With r²SCAN+rVV10, we obtain for Ga2PSb in I-42d a particle elongation (Gibbs–Wulff construction) of 1.04, a particle flatness (Wulff model) of 1, an area fraction of the dominant facet family in the Wulff shape of 54 %, an average surface energy of the equilibrium crystal shape of 0.84 J/m2, a formation energy E_f of 5 nm NPs of -0.166 eV per atom and a sphericity (Wulff construction) of 0.94.

Calculations on GeNi6Sc2 in C2/m with DFT-r2SCAN yield a V/N of 13 Å^3/atom.

Calculations on O6ScV2 in Pc with r²SCAN+U yield a maximum local magnetic moment of 0.69 μ_B, a μ0M of 0.12 T and a min(E_non-FM) − EFM of 1 meV per magnetic atom.

Calculations on a sulfur interstitial in GeTa in P2_13 with DFT-r2SCAN yield an E_bind (single S interstitial) of -2.75 eV, a relaxation volume of one S interstitial of 16.9 Å^3 and a change in the cell's net magnetic moment due to a single sulfur interstitial of 0.00 μ_B.

With DFT-HSE06, we obtain for BaH6IrNa in F-43m a theoretical Eg of 4.5 eV.

With DFT-r2SCAN, we obtain for CuNd2Sn6 in Cmmm a crystallographic density Dx of 7.58 g/cc, an energy above the lowest-energy combination of other phases of 12 meV/atom and a N(EF) of 0.26 per eV per atom.

With RPBE, we obtain for the Nb5Ta2W5 (0 0 1) surface in C2/m an Ead of H using RPBE of -0.90 eV.

Calculations on the (10-14) surface of cadmium dolomite (C2CdMgO6) with HSE06, as a correction to r²SCAN+rVV10 yield an ionisation energy calculated with HSE06 of 8.10 eV and an electron affinity (EA) from the HSE06 hybrid functional of 2.31 eV.

With r²SCAN+rVV10, we obtain for Ag8Cd3S4Se12Sn4W in Cm a formation energy per atom of -0.3 eV per atom.

With DFT-r2SCAN, we obtain for InK3P2 in Ibam a formation energy per atom of -0.5 eV per atom.

Calculations on cubic SeZn with the study of doping limits (r²SCAN, against HSE06's band edges) yield a p-type doping limit relative to the valence band maximum of -0.47 eV and an n-type pinning energy below the CBM of -0.147 eV.

With DFT-r2SCAN, we obtain for O64SbSc31Sr16 in Cm a V/N of 13 Å^3/atom.

With DFT-r2SCAN, we obtain for the zinc-blende AsGa (1 1 0) surface a molecular CH4 adsorption energy (DFT, r2SCAN) of -0.08 eV.

Calculations on the epsilon-CW2 (11-21) surface with DFT-r2SCAN yield a r2SCAN Ead(H2O) of -1.04 eV, a r2SCAN Ead(NH3) of -1.46 eV and a r2SCAN adsorption energy difference (H2O minus NH3) of 0.417 eV.

Calculations on the (100) surface of Y5Se3 in Pnma with DFT-r2SCAN yield a γ_surf of 0.7 J/m2.

Calculations on a beryllium interstitial in AlGaSb2 in P-4m2 with the study of a defect (r²SCAN+rVV10, against HSE06's band edges) yield an E_form (mid-gap Fermi level, growth conditions favoring the defect) of 2.60 eV and an energy to form the interstitial from its elemental reservoir at a mid-gap Fermi level of 2.60 eV.

With DFT-r2SCAN, we obtain for the LiY3Zn2 (10-11) surface in P-3m1 a γ_surf of 1.1 J/m2.

With DFT-r2SCAN, we obtain for the (102) surface of Zr4CuP in P4/mcc a γ_surf of 1.9 J/m2.

Calculations on Cd2SnSe4 in I-4 with r²SCAN+rVV10 yield a V/N of 28 Å^3/atom.

Calculations on Zr16GaSi7 in I422 with DFT-r2SCAN yield a formation energy per atom of -0.8 eV per atom.

Calculations on the MnPd6Sb (2 0 1) surface in P4/mmm with DFT-r2SCAN yield an energy of carbon adsorption with the regularized-restored SCAN (r²SCAN) functional of 3.225 eV, a r2SCAN Ead(CH3) of 0.98 eV and a ΔE(C*) − ΔE(CH3*) computed with r2SCAN of 2.24 eV.

Calculations on CsDyMgTe3 in Cmcm with r²SCAN+rVV10 yield a formation energy per atom of -1.5 eV per atom.

With DFT-r2SCAN, we obtain for the CdOZr3 (0 0 1) surface in Cmcm a γ_surf of 1.7 J/m2.

With RPBE, we obtain for the (112) surface of TiCoGa5 in P4/mmm an Ead of O using RPBE of -0.43 eV, a RPBE-calculated adsorption energy E_ads for CO of -1.82 eV and a RPBE adsorption energy of O relative to that of CO of 1.38 eV.